First-principles data

Crystal & Space group & System & Method & Remark & Result \\
\hline
cubic diamond (C) & - & B at a substitutional site neighboring a H interstitial defect, spin magnetic moments of 1 and 0 μB in charge states -1 and -2, respectively & DD-r²SCAN & the pair isn't bound at some charges; such values missed their lab check & relaxation energy in charge state -1, from the equilibrium geometry of charge state -2 0.15 eV; Huang-Rhys parameter for charge state -1, from the relaxed geometry of charge state -2 1.3; effective vibrational quantum ħΩ at charge -1 along the generalized coordinate Q between charge states -1 and -2 120 meV; relaxation energy in charge state -2, from the equilibrium geometry of charge state -1 0.17 eV; Huang-Rhys parameter for charge state -2, from the relaxed geometry of charge state -1 1.5; effective vibrational quantum ħΩ at charge -2 along the generalized coordinate Q between charge states -1 and -2 114 meV \\
alpha-Al$_2$O$_3$ & - & Ga-for-Al substitution neighboring a H interstitial defect, spin magnetic moments of 1 and 0 μB in charge states 0 and -1, respectively & DD-r²SCAN & one charge is never the lowest (negative U); such values missed their lab check & relaxation energy in charge state 0, from the equilibrium geometry of charge state -1 2.35 eV; Huang-Rhys parameter for charge state 0, from the relaxed geometry of charge state -1 50; effective vibrational quantum ħΩ at charge 0 along the generalized coordinate Q between charge states 0 and -1 42 meV; relaxation energy in charge state -1, from the equilibrium geometry of charge state 0 2.48 eV; Huang-Rhys parameter for charge state -1, from the relaxed geometry of charge state 0 49; effective vibrational quantum ħΩ at charge -1 along the generalized coordinate Q between charge states 0 and -1 46 meV \\
cubic ZnSe & - & As-for-Se substitution, spin magnetic moments of 1 and 0 μB in charge states 0 and -1, respectively & HSE06 & such values missed their lab check & relaxation energy in charge state 0, from the equilibrium geometry of charge state -1 0.29 eV; Huang-Rhys parameter for charge state 0, from the relaxed geometry of charge state -1 17; effective vibrational quantum ħΩ at charge 0 along the generalized coordinate Q between charge states 0 and -1 15 meV; relaxation energy in charge state -1, from the equilibrium geometry of charge state 0 0.46 eV; Huang-Rhys parameter for charge state -1, from the relaxed geometry of charge state 0 20; effective vibrational quantum ħΩ at charge -1 along the generalized coordinate Q between charge states 0 and -1 22 meV \\
4H-SiC & - & Sc-for-Si substitution neighboring a vanadium-for-Si substitution, both defects at cubic (k) sites of the Si sublattice, net magnetic moment 0 μB at q = 0 and 1 μB at q = -1, not the lowest-energy form but a metastable one at q = 0 & DD-r²SCAN & such values missed their lab check & relaxation energy in charge state 0, from the equilibrium geometry of charge state -1 0.36 eV; Huang-Rhys parameter for charge state 0, from the relaxed geometry of charge state -1 4.1; effective vibrational quantum ħΩ at charge 0 along the generalized coordinate Q between charge states 0 and -1 80 meV; relaxation energy in charge state -1, from the equilibrium geometry of charge state 0 0.36 eV; Huang-Rhys parameter for charge state -1, from the relaxed geometry of charge state 0 4.2; effective vibrational quantum ħΩ at charge -1 along the generalized coordinate Q between charge states 0 and -1 79 meV \\
wurtzite AlN & No. 186 & B-for-Al substitution neighboring the N vacancy, spin magnetic moments of 0 and 1 μB in charge states +3 and +2, respectively & HSE06 & such values missed their lab check & relaxation energy in charge state +3, from the equilibrium geometry of charge state +2 1.30 eV; Huang-Rhys parameter for charge state +3, from the relaxed geometry of charge state +2 35; effective vibrational quantum ħΩ at charge +3 along the generalized coordinate Q between charge states +3 and +2 33 meV; relaxation energy in charge state +2, from the equilibrium geometry of charge state +3 1.34 eV; Huang-Rhys parameter for charge state +2, from the relaxed geometry of charge state +3 34; effective vibrational quantum ħΩ at charge +2 along the generalized coordinate Q between charge states +3 and +2 35 meV \\
m-HfO$_2$ & - & F-for-O substitution neighboring a Lu-for-Hf substitution, at the O site with 3 Hf neighbors (average distance 2.08 Å), spin moment 0 μB in the 0 charge state and 1 μB in the -1 charge state & DD-r²SCAN & depends on the cell's size; such values missed their lab check & relaxation energy in charge state 0, from the equilibrium geometry of charge state -1 1.14 eV; Huang-Rhys parameter for charge state 0, from the relaxed geometry of charge state -1 29; effective vibrational quantum ħΩ at charge 0 along the generalized coordinate Q between charge states 0 and -1 34 meV; effective vibrational quantum ħΩ at charge -1 along the generalized coordinate Q between charge states 0 and -1 31 meV \\
β-Si$_3$N$_4$ & No. 176 & P-for-Si substitution neighboring an O interstitial defect, total spin moment of 0 μB in the +1 charge state and 1 μB in the 0 charge state, with a metastable structure in the +1 charge state & HISS & it has rearranged away from the named sites; a lower electronic state was found; the pair isn't bound at some charges; such values missed their lab check & relaxation energy in charge state +1, from the equilibrium geometry of charge state 0 2.01 eV; relaxation energy in charge state 0, from the equilibrium geometry of charge state +1 4.48 eV \\
diamond cubic Si & Fd-3m & Se on Si's site next to interstitial Cl, net spin 0 μB at charge +1 and 1 μB at charge 0 & r2SCAN & it has rearranged away from the named sites; depends on the cell's size; such values missed their lab check & relaxation energy in charge state +1, from the equilibrium geometry of charge state 0 0.01 eV; Huang-Rhys parameter for charge state +1, from the relaxed geometry of charge state 0 0.51; effective vibrational quantum ħΩ at charge +1 along the generalized coordinate Q between charge states +1 and 0 28 meV; relaxation energy in charge state 0, from the equilibrium geometry of charge state +1 0.01 eV; Huang-Rhys parameter for charge state 0, from the relaxed geometry of charge state +1 0.48; effective vibrational quantum ħΩ at charge 0 along the generalized coordinate Q between charge states +1 and 0 26 meV \\